We ran r2SCAN on HSE06 geometries on the oxygen-oxygen pair (O_P–O_P) in zinc-blende indium monophosphide (charge +1, spin 1/2, about Cs symmetry, nucleus: P with 4 In at 2.55 to 2.58 Å, 6.14 Å from the atom with the most spin) (remark: this charge is never the stable one; the isotropic part lacks core polarization) and found that its A_iso(³¹P) is 7.81 MHz and its ³¹P anisotropic hyperfine coupling constant b (A∥ = a + 2b) is 3.57 MHz. When the vacancy-silicon pair (Vac_Ga–Si_Ga) in 3C-gallium monophosphide (charge +1, spin 3/2, about Cs symmetry, nucleus: P with 3 Ga at 2.34 to 2.37 Å, 3.92 Å from the atom with the most spin, mean of 2 alike) is calculated with PBEsol on HSE06 geometries (remark: the ground state is unsure; not a gapped ground state in this method; the isotropic part lacks core polarization; in a test radical the isotropic part was over 25% off the all-electron value), the A_iso(³¹P) is 109 MHz and the ³¹P anisotropic hyperfine coupling constant b (A∥ = a + 2b) is 49.4 MHz.